Computed values

| Formula | Case | Method | Remark | Result |
|---|---|---|---|---|
| reaction CO* → C* + O* on Al/Ni-terminated NiAl(110) precovered with 8.5 CO per nm² | 0.94 nm² cell | optB88-vdW//rev-vdW-DF2 | not checked against measurements; the surface itself rearranges | reaction energy (each species adsorbed separately) -0.26 eV |
| amorphous HfO2 with 6.7 OH/nm² | reaction SiMe3(NMe2) → SiMe3* + NMe2* (with further changes of bonds; SiMe3(NMe2) = (dimethylamino)trimethylsilane), 1.19 nm² cell | rev-vdW-DF2//r²SCAN+rVV10 | not checked against measurements; one patch of a glass that a learned potential made; other bonds change too | reaction energy (from the separated reactants to the adsorbed products, with the surface annealed) -1.12 eV |
| the reaction BN(C(CH3)(NCH3))(CH3)* → Me-amd* + B* on Ru(0001) | Me-amd: N,N'-dimethylacetamidinate | rev-vdW-DF2 | not checked against measurements | reaction energy (each species adsorbed separately) 0.62 eV |
| surface dissociation step AlHCl2* + * → AlCl2* + H* on Al/Sc-terminated Al3Sc(111) | - | RPBE//rev-vdW-DF2 | this method puts whole depositions too far uphill | reaction energy (each species adsorbed separately) -0.35 eV |
| pristine Pt(111) | reaction Ru(tmm)(CO)3 → C7H5O3Ru* + H* (by C-H scission; Ru(tmm)(CO)3 = tricarbonyl(trimethylenemethane)ruthenium) at a full inhibitor layer of aniline (bound by aniline → aniline*; 1.8 per nm²), 1.67 nm² cell | optB88-vdW//r²SCAN+rVV10 | not checked against measurements; no path to this product was searched; the inhibitors move aside, over an unknown barrier | reaction energy (from the separated reactants to the adsorbed products) -1.81 eV |
| amorphous TiO2 with 4.1 OH/nm² | reaction O-H* + Mo(PhEt)2 → O-Mo(PhEt)(PhEt·H)* (Mo(PhEt)2 = bis(ethylbenzene)molybdenum), 1.46 nm² cell | optB88-vdW//r²SCAN+rVV10 | not checked against measurements; a structure isn't fully relaxed; one patch of a glass that a learned potential made | reaction energy (from the separated reactants to the adsorbed products) -1.71 eV |
| reaction Pt(CH2)(CH3)(cod)* → Pt(CH3)(cod)* + CH2* on Si-terminated PtSi(011) (axes b < a < c) | cod: 1,5-cyclooctadiene | optB88-vdW//rev-vdW-DF2 | this method puts whole depositions too far uphill | reaction energy (each species adsorbed separately) 0.21 eV |
| amorphous Si2N2O functionalized with NH2 at 1.7/nm², OH at 3.4/nm² and NH at 3.4/nm² | reaction N-H* + Si3H8 → N-SiH2(SiH3)* + SiH4, 1.18 nm² cell | HSE06-D3(BJ)//r²SCAN+rVV10 | not checked against measurements; its edge-sharing tetrahedra may be unusually reactive; one patch of a glass that a learned potential made; the slab has a lower form | reaction energy (from the separated reactants to the adsorbed products) -0.80 eV; reaction energy (from the separated reactants to the separated products) -0.46 eV; desorption energy of the gaseous product 0.33 eV |
| hydroxylated monoclinic ZrO2(-111), with 4.5 bridging OH per nm² | reaction Ru(EtCp)2 → Ru(EtCp)* + EtCp* (Ru(EtCp)2 = bis(ethylcyclopentadienyl)ruthenium), 1.33 nm² cell | r²SCAN+rVV10 | not checked against measurements | reaction energy (from the separated reactants to the adsorbed products) 0.83 eV |
| the reaction Ni(PF3)3* → Ni(PF3)2* + PF3* on Ni/Si-terminated NiSi(111) | - | RPBE//rev-vdW-DF2 | this method puts whole depositions too far uphill | reaction energy (each species adsorbed separately) -0.45 eV |
| methylated amorphous SiO2 (a model of SiOCH), with 2.8 Si-CH3 and 1.4 OH per nm², carrying the product of O-H* + Ru(EtCp)(dmpd) → O-Ru(EtCp)* + Hdmpd | reaction Ru(EtCp)* + H2 → RuH* + EtCpH, 1.45 nm² cell | ωB97M-V//r²SCAN+rVV10 | not checked against measurements; a structure isn't fully relaxed; one patch of a glass that a learned potential made; the precursor's own reaction is doubtful; the slab may have a lower form | reaction energy (from the separated reactants to the separated products) 3.56 eV |
| surface reaction between MoOCl4* and Si(CH3)3* giving MoOCl3* and SiCl(CH3)3* on molybdenum (110) | - | rev-vdW-DF2 | this method puts whole depositions too far uphill | reaction energy (each species adsorbed separately) 0.57 eV |